* trigonal MgZn$_3$O$_4$ (space group P3m1), (0001)-plane biaxial strain: +2%, cell clamped out of plane: DFT (PBEsol) (remark: doubtful) ⟨ε$_∞$⟩ 4.610
* zincblende ZnS (space group F$\bar{4}$3m): GW (G₀W₀@PBE) computed lowest direct bandgap 3.480 eV [expt.: band gap 3.6 eV (sphalerite)]
* orthorhombic Mn$_3$NiZn$_4$ (space group Cmmm): WC volume per atom 12.5 Å³ per atom
* cubic Li$_2$PdSb (space group F$\bar{4}$3m): DFT (PBE) (remark: without LO-TO splitting) top zone-centre optical mode 353 1/cm